Simulation summary

mercury(II) sulfide (P63mc), Al_Hg center (site 2 of 3), 1/18 substitution | r²SCAN | substitution energy -2.01 eV
yttrium(III) fluoride (Pm-3m), Sn_Y center, 1/8 substitution | PET-OMat-S (machine-learned potential) | substitution energy 7.77 eV
Ga4Te3S (P1), Zn_Ga center (site 4 of 4), 1/16 substitution | DFT-LDA (remark: doubtful: it includes the strain energy of another functional's geometry) | substitution energy 0.52 eV
rock-salt PbTe (Fm-3m), Bi substituting for Pb, 1 in 16 | GGA-PBEsol (remark: doubtful) | substitution energy 0.64 eV
hexagonal cesium cadmium tribromide, Ag_Cd center, 1/6 substitution | GGA-PBEsol | substitution energy 2.03 eV
SrHfC3N6 (R3), Ca substituting for Sr, 1 in 4 | GGA-PBE (remark: doubtful: it includes the strain energy of another functional's geometry) | substitution energy 0.23 eV
calcite-type strontium carbonate, Mg_Sr center, 1/8 substitution | r2SCAN+rVV10 (remark: doubtful: it includes the strain energy of another functional's geometry) | substitution energy 1.44 eV
LaMg2Al3 (P6/mmm), Au_Mg center, 1/12 substitution | PET-OMat-S (machine-learned potential) | substitution energy -1.36 eV
W3MoS8 (P-6m2), substitutional vanadium on the Mo site, 1/4 substitution | r2SCAN+D3(BJ)-ATM (remark: doubtful: it includes the strain energy of another functional's geometry) | substitution energy 0.00 eV
CSi3 (P3m1), Al_C center (site 1 of 2), 1/8 substitution | DFT-LDA (remark: doubtful: it includes the strain energy of another functional's geometry) | substitution energy 1.50 eV
Mg4GaBi (R-3m), Ag_Mg center (10-fold site), 1/16 substitution | r²SCAN (remark: doubtful: it includes the strain energy of another functional's geometry) | substitution energy 0.20 eV
Hf4TiC2N3 (Cm), Ta_Hf center (site 2 of 4), 1/12 substitution | GGA-PBEsol | substitution energy 0.44 eV
MgZnO2 (Pm), Sb_Mg center (site 3 of 3), 1/6 substitution | revTPSS (remark: doubtful: it includes the strain energy of another functional's geometry) | substitution energy 5.32 eV
Ni4GeSi3 (Pm), As_Si center (site 1 of 3), 1/12 substitution | GGA-PBE | substitution energy 0.59 eV
MgZn2O3 (P3m1), Cu_Mg center (site 2 of 2), 1/6 substitution | GGA-PBE | substitution energy 5.00 eV
GaAlAsSb (Pmm2), Te_Sb center, doped at 1 in 8, biaxially strained by -3% in the (001) plane (tetragonal {001}) | GGA-PBE (remark: doubtful) | substitution energy 0.10 eV